Computed values

When a pair made of La incorporated on the Hf sublattice and Cu at an interstitial site in monoclinic HfO2 (P21/c, #14) (charge -1, spin 1/2, about C1 symmetry, nucleus: O with 1 Cu at 1.94 Å, 2 Hf at 2.09 to 2.10 Å and 1 La at 2.42 Å, 1.94 Å from the atom with the most spin) is calculated with HSE06 (remark: this charge is never the stable one), the isotropic part of the ¹⁷O hyperfine tensor is -27.8 MHz, the ¹⁷O anisotropic hfi parameter (A∥ − a)/2 is -13.2 MHz, the quadrupolar coupling constant χ of oxygen-17 is 3.09 MHz, the EFG asymmetry (Vxx − Vyy)/Vzz is 0.65, the site spin magnetisation (Voronoi-cell integration) is 0.079 electrons and the Ns↑ − Ns↓ in the atom's PAW sphere is 0.003 electrons.